DFT results

formula & symmetry & theory & HSE06 fully quasi-harmonic mean linear CTE at 300 K [ppm/K] & measured \\
\hline
PtZn3 & I4/mmm & fully quasi-harmonic phonons in HSE06 (with r²SCAN's k-mesh correction) & 17.6 & - \\
double perovskite La$_{2}$ZnTiO$_{6}$ & - & fully quasi-harmonic phonons in HSE06 (with r²SCAN's k-mesh correction) & 10.0 & - \\
Ca$_{2}$InTaO$_{6}$ & P2$_{1}$/c & fully quasi-harmonic phonons in HSE06 (with r²SCAN's k-mesh correction) & 8.8 & - \\
LuAlO$_{3}$ & Pnma & fully quasi-harmonic phonons in HSE06 (with r²SCAN's k-mesh correction) & 7.4 & - \\
MgZrO3 & R-3 & fully quasi-harmonic phonons in HSE06 (with r²SCAN's k-mesh correction) & 8.9 & - \\
margarosanite (Ca$_{2}$PbSi$_{3}$O$_{9}$) & - & fully quasi-harmonic phonons in HSE06 (with r²SCAN's k-mesh correction) & 8.9 & - \\
chalcopyrite MgGeP$_{2}$ & - & fully quasi-harmonic phonons in HSE06 (with r²SCAN's k-mesh correction) & 4.3 & - \\
Al & - & fully quasi-harmonic phonons in HSE06 (with r²SCAN's k-mesh correction) & 23.4 & linear thermal expansion coefficient = 24 10⁻⁶/K (350 K) \\